DFT results

ZrTaW2Si2 (Fmm2) | DFT-PBEsol | DOS near E_F (about ±0.2 eV): 0.756 states/eV per atom | arithmetic mean of the Voigt and Reuss shear moduli: 114.8 GPa | polycrystalline Young's modulus (Hill): 294.7 GPa | isotropic Poisson ratio (VRH): 0.283 | polycrystalline longitudinal sound velocity: 5.540 km s⁻¹ | transverse wave speed c_T in a polycrystalline solid: 3.047 km s⁻¹
BaCrF6 (R-3m) | DFT (r2SCAN) (remark: doubtful: the run may have ended in a false, metastable or unconverged electronic or spin state) | DOS near E_F (about ±0.2 eV): 0.635 states/eV per atom
Be2Zr (P6/mmm, hexagonal) | DFT (r2SCAN) | DOS near E_F (about ±0.2 eV): 0.570 states/eV per atom | mean carrier speed at the Fermi energy: 4.636 10⁵ m/s | polarization-averaged intraband plasma energy: 4.953 eV | intraband plasma energy for polarisation parallel to the basal plane: 4.392 eV | intraband plasma frequency ω_p (E ∥ c): 5.918 eV | directionally averaged resistivity–mean free path product: 9.717 10⁻¹⁶ Ω m²
Au2Cu (I4/mmm, tetragonal) | DFT (r2SCAN) | DOS near E_F (about ±0.2 eV): 0.256 states/eV per atom | mean carrier speed at the Fermi energy: 11.04 10⁵ m/s | polarization-averaged intraband plasma energy: 8.407 eV | intraband plasma energy for polarisation parallel to the basal plane: 8.538 eV | intraband plasma frequency ω_p (E ∥ c): 8.138 eV | directionally averaged resistivity–mean free path product: 8.684 10⁻¹⁶ Ω m²
HfZr4 (Immm, orthorhombic), biaxially strained by -1% in the (010) plane | r2SCAN+SOC | DOS near E_F (about ±0.2 eV): 0.808 states/eV per atom | energy difference ΔE with respect to the unstrained lattice: 2.853 meV/atom | avg. in-plane stress (+ = tension): -2.146 GPa
NiV (P21/m, monoclinic) | revTPSS | DOS near E_F (about ±0.2 eV): 1.220 states/eV per atom | mean carrier speed at the Fermi energy: 2.516 10⁵ m/s
TiRh7 (Fm-3m), +3% biaxial strain in the (001) plane | optB88-vdW | DOS near E_F (about ±0.2 eV): 1.007 states/eV per atom | energy difference ΔE with respect to the unstrained lattice: 29.57 meV/atom | avg. in-plane stress (+ = tension): 10.24 GPa
CaRuSi2Zn (I-4m2, tetragonal) | DFT-PBEsol | DOS near E_F (about ±0.2 eV): 0.513 states/eV per atom | arithmetic mean of the Voigt and Reuss shear moduli: 55.64 GPa | polycrystalline Young's modulus (Hill): 143.7 GPa | elastic constant C11: 172.2 GPa | elastic constant C12: 79.38 GPa | elastic constant C13: 84.11 GPa
CGe9 (R3m, rhombohedral), -0.8% axial strain in the [0001] direction | DFT (LDA) | DOS near E_F (about ±0.2 eV): 0.074 states/eV per atom
Au3Ag2In (P-6m2), +0.75% shear strain between [11-20] and [0001] | BEEF-vdW | DOS near E_F (about ±0.2 eV): 0.292 states/eV per atom | energy difference ΔE with respect to the unstrained lattice: 0.078 meV/atom | shearing stress (τ): 0.162 GPa
AuZr3 (P4/mmm, tetragonal) | DFT (r2SCAN) | DOS near E_F (about ±0.2 eV): 0.729 states/eV per atom | mean carrier speed at the Fermi energy: 2.989 10⁵ m/s | polarization-averaged intraband plasma energy: 3.242 eV | intraband plasma energy for polarisation parallel to the basal plane: 3.462 eV | intraband plasma frequency ω_p (E ∥ c): 2.749 eV | directionally averaged resistivity–mean free path product: 19.69 10⁻¹⁶ Ω m²
CuLaYZn (P4mm, tetragonal) | LAK | DOS near E_F (about ±0.2 eV): 0.917 states/eV per atom | mean carrier speed at the Fermi energy: 3.178 10⁵ m/s
I6PRb (C2/m, monoclinic) | hybrid DFT (HSE06) | DOS near E_F (about ±0.2 eV): 0.239 states/eV per atom
ZrTiZn (P4/mmm) | r2SCAN+SOC | DOS near E_F (about ±0.2 eV): 0.949 states/eV per atom
LaYP2 (P4/mmm) | hybrid DFT (HSE06) | DOS near E_F (about ±0.2 eV): 0.033 states/eV per atom | arithmetic mean of the Voigt and Reuss shear moduli: 56.04 GPa | polycrystalline Young's modulus (Hill): 136.9 GPa | elastic constant C11: 152.3 GPa | elastic constant C12: 65.04 GPa | elastic constant C13: 28.85 GPa
L21 Cu2InSc, biaxially strained by +2% in the (001) plane | DFT (LDA) | DOS near E_F (about ±0.2 eV): 0.360 states/eV per atom | mean carrier speed at the Fermi energy: 5.881 10⁵ m/s | energy difference ΔE with respect to the unstrained lattice: 5.164 meV/atom | avg. in-plane stress (+ = tension): 2.574 GPa
HfN4TaTi2 (Cmmm, orthorhombic) | WC | DOS near E_F (about ±0.2 eV): 0.425 states/eV per atom
AlLa3O (Pm-3m, cubic), strained +2.25% in shear between [110] and [001] | DFT-PBEsol | DOS near E_F (about ±0.2 eV): 0.604 states/eV per atom | polarization-averaged intraband plasma energy: 4.161 eV | directionally averaged resistivity–mean free path product: 15.93 10⁻¹⁶ Ω m² | energy difference ΔE with respect to the unstrained lattice: 1.488 meV/atom | shearing stress (τ): 0.836 GPa
Ir2ZnZr (P4/mmm, tetragonal), biaxially strained by -1.5% in the (110) plane | DFT (r2SCAN) | DOS near E_F (about ±0.2 eV): 0.208 states/eV per atom | mean carrier speed at the Fermi energy: 5.852 10⁵ m/s | energy difference ΔE with respect to the unstrained lattice: 9.198 meV/atom | avg. in-plane stress (+ = tension): -6.309 GPa
Er2AsO2 (I4/mmm) | hybrid DFT (HSE06) | DOS near E_F (about ±0.2 eV): 0.127 states/eV per atom | near-E_F spin polarization: -2.71 % | largest atomic spin magnetic moment: 2.970 Bohr magnetons
Zr2TiRh (P4/mmm) | LAK | DOS near E_F (about ±0.2 eV): 1.179 states/eV per atom | mean carrier speed at the Fermi energy: 2.781 10⁵ m/s
MgSnZr2 (I4/mmm, tetragonal) | hybrid DFT (HSE06) | DOS near E_F (about ±0.2 eV): 0.459 states/eV per atom | mean carrier speed at the Fermi energy: 5.314 10⁵ m/s | arithmetic mean of the Voigt and Reuss shear moduli: 55.86 GPa | polycrystalline Young's modulus (Hill): 139.9 GPa | elastic constant C11: 141.1 GPa | elastic constant C12: 77.81 GPa
CoO2Pd delafossite | AM05 | DOS near E_F (about ±0.2 eV): 0.175 states/eV per atom | mean carrier speed at the Fermi energy: 4.936 10⁵ m/s
BaMg (Imma, orthorhombic) | N12 | DOS near E_F (about ±0.2 eV): 1.080 states/eV per atom | mean carrier speed at the Fermi energy: 3.619 10⁵ m/s